Simulation summary

crystal  case  functional  remark  Zr 3d5/2 XPS peak position on a binding-energy scale zeroed at the adsorbate-free surface's vacuum level and calibrated with one measured line [eV]
hydroxylated monoclinic ZrO2(-111), with 4.5 bridging OH per nm²  surface Zr atom (bonded to 6 O, and to N of the adsorbate; 1.5 Å below the adsorbate-free surface's top heavy atom; one of 2 alike) beside the adsorbed product of the step O-Zr(C5H5)(NMe2)2* + O3 → O-Zr(NMe2)2(C5H5O3)* (earlier: ZrCp(NMe2)3 binds at O-H and loses NMe2 as HNMe2), coverage 0.75 per nm²  r2SCAN ΔSCF on r2SCAN+rVV10 geometries  its lab check passed, but had no case like this; its calibration, in a metal, may not carry over; the product may have lower forms; less sure for a transition metal in a compound  186.01